Calculated properties

With rVV10, we obtain for the point defect Se_{O} (site 2 of 4) in monoclinic Bi2SrO4 (space group C2/m, no. 12) (1-in-16 replacement) a substitution energy of 2.4 eV.
Calculations on tetragonal AlWMoTa (space group I4/mmm, no. 139) with MACE-MPA-0 (machine-learned potential) yield a shear modulus (Hill average) of 67.33 GPa, a Young's modulus (Hill average) of 179.6 GPa, a highest zone-centre vibration of the computed cell of 328.8 cm⁻¹, an energy of mixing from Ta2WAl and Mo2WAl in the P4/mmm structure of 9.839 meV/atom, a Poisson's ratio (Hill average) of 0.334 and a longitudinal speed of sound in a polycrystal of 4.647 km/s.